Simulation summary

According to PET-OMat-S (machine-learned potential), the neutral Hf vacancy in HfCrFeAl in F-43m, #216 (32-atom cell, from the pure elements) has an energy of formation of 1.77 eV. At the optB88-vdW level, the (100) surface of Mg4CuZn in I422, #97 (9.8 Å film) shows an E_vac − EF of 3.85 eV. At the MACE-MPA-0+D3(BJ) (machine-learned potential) level, ordered Si0.75Ge0.25S2 in I-42m, #121 shows a Hill shear modulus of 15.19 GPa, a Young's modulus (Voigt–Reuss–Hill average) of 38.29 GPa, a highest Gamma-point phonon wavenumber of the calculated cell of 567.6 cm^-1, an energy of mixing ΔE_mix (reference states: GeS2 and SiS2, both in space group P42/nmc) of -4.167 meV/atom and an isotropic Poisson ratio (VRH) of 0.260. According to optB88-vdW, a two-dimensional (2D) nanosheet of At2Br has an E_vac − E_VBM of 6.12 eV. At the PBEsol level, Na6CrFeSi2C2O14 in Pm, #6 (remark: not the ground state) shows a Hill shear modulus of 29.12 GPa, a Young's modulus (Voigt–Reuss–Hill average) of 77.24 GPa, a highest Gamma-point phonon wavenumber of the calculated cell of 1553 cm^-1, a largest local spin magnetic moment μ_spin of 3.848 μ_B, an energy of mixing ΔE_mix (reference states: Na3CrSiCO7 and Na3FeSiCO7, both in space group P21/m) of 0.932 meV/atom and an isotropic Poisson ratio (VRH) of 0.326. According to AM05, CoAg in P-3m1, #164 (remark: doubtful: it includes the strain energy of another functional's geometry) has a formation energy from the elements of 0.25 eV atom⁻¹. According to SG4, the (11-20) surface of CaMg5As4 in P-3m1, #164 (4.3 Å film) (remark: doubtful: it includes the strain energy of another functional's geometry) has a specific surface energy of 0.77 J/m2. According to AM05, Ag-site Cr in delafossite AgAlO2 in R-3m, #166 (25% Cr) has a theoretical ε(lowest unoccupied) − ε(highest occupied) of 0.000 eV. According to LDA, the (110) surface of Y2SbTe in P4/mmm, #123 (18.3 Å film) (remark: doubtful) has an E_vac − EF of 3.60 eV. At the r2SCAN+D3(BJ)+SOC level, W3Mo2Ge2Si8 in C2/m, #12 shows a D(E) averaged from about 0.4 eV below to about 0.4 eV above EF of 0.109 states/eV per atom. At the LDA level, the neutral As vacancy (site 1 of 5) in GaAl6P2As5 in Imm2, #44 (28-atom cell, from the pure elements) (remark: doubtful: it includes the strain energy of another functional's geometry) shows an energy of formation of 3.90 eV. According to MACE-MPA-0 (machine-learned potential), B substituting for O in Ti4Cu2O in Fd-3m (1 in 4) has an energy of substitution of 4.68 eV. According to r2SCAN+rVV10, the (010) surface of Ca5MnP4 in Cm, #8 (4.0 Å film) (remark: not the ground state) has an E_vac − E_VBM of 3.39 eV. At the HSE06 level, ZrFe2OsB2 in Cmmm shows a D(E) averaged from about 0.4 eV below to about 0.4 eV above EF of 0.266 states/eV per atom, a DOS spin polarization near EF of 17.69 % and a largest local spin magnetic moment μ_spin of 2.523 μ_B. At the r2SCAN level, Ag-site Pt in Y3Ag3SnSe8 in R-3m, #166 (1 in 6) shows a theoretical widest band gap in the vicinity of the Fermi level of 0.491 eV and a theoretical ε(lowest unoccupied) − ε(highest occupied) of 0.000 eV. At the PBEsol level, the (010) surface of TaRu3Co2Al4 in Amm2, #38 (4.2 Å film) shows a D(E) averaged from about 0.2 eV below to about 0.2 eV above EF of 0.974 states/eV per atom, a DOS spin polarization near EF of -25.24 % and a largest local spin magnetic moment μ_spin of 1.216 μ_B.